DFT results

[HSE] hexagonal LaN (P6₃/mmc): calculated smallest direct gap = 1.206 eV
[HSE] monoclinic KN₉Na₂ (C2/m): mean electron mass = 1.14 electron masses